Computed values

Ca1 Cu1 Sr4 in P4/mmm, tetragonal by PBEsol (remark: doubtful) => N(E) within ~0.2 eV of E_F 0.980 states/eV per atom
Zr2VS4Te2 in Cm by r2SCAN+D3(BJ) => N(E) within ~0.2 eV of E_F 0.400 states/eV per atom, degree of spin polarisation around E_F 70.84 %, max. atomic spin moment m_s 1.535 μB
Cd3 Pb2 Se1 Te4 in I4mm, tetragonal, at 1.5 GPa by r2SCAN => N(E) within ~0.2 eV of E_F 0.176 states/eV per atom
Ag2 Si2 Sr1 in I4/mmm, tetragonal, (001)-plane biaxial strain: +2% by PBEsol => N(E) within ~0.2 eV of E_F 0.318 states/eV per atom, energy difference ΔE with respect to the unstrained lattice 5.080 meV/atom, half-trace of the in-plane stress tensor (compression negative) 2.129 GPa
Al5 Co1 Ni1 Ru3 in P4mm, tetragonal, at 12 GPa by HSE06 => N(E) within ~0.2 eV of E_F 0.286 states/eV per atom
S1 Sc3 in Cmcm, orthorhombic, -3% [010] uniaxial strain by PBEsol => N(E) within ~0.2 eV of E_F 0.972 states/eV per atom, energy difference ΔE with respect to the unstrained lattice 5.169 meV/atom, stress along the uniaxial loading direction (positive for tension) -2.591 GPa
La6C2BiSb in Fm-3m by LAK => N(E) within ~0.2 eV of E_F 0.683 states/eV per atom
Ag5 Al4 in Immm, orthorhombic, (010)-plane biaxial strain: -2.4% by PBEsol => N(E) within ~0.2 eV of E_F 0.322 states/eV per atom, energy difference ΔE with respect to the unstrained lattice 0.859 meV/atom, half-trace of the in-plane stress tensor (compression negative) -0.524 GPa
HfRh4In2Si in P4/mmm by HSE06 => N(E) within ~0.2 eV of E_F 0.364 states/eV per atom
Ba1 Pt2 Si1 in P6_3/mmc, hexagonal by LDA => N(E) within ~0.2 eV of E_F 0.498 states/eV per atom
TaTcIrGa in P42/mmc by mBEEF => N(E) within ~0.2 eV of E_F 0.117 states/eV per atom
Br6 K1 Re1 in R-3, rhombohedral, biaxially strained by -3% in the (0001) plane, cell otherwise fixed by PBEsol => N(E) within ~0.2 eV of E_F 0.497 states/eV per atom, degree of spin polarisation around E_F 99.35 %, max. atomic spin moment m_s 1.437 μB, energy difference ΔE with respect to the unstrained lattice 7.620 meV/atom, half-trace of the in-plane stress tensor (compression negative) -1.272 GPa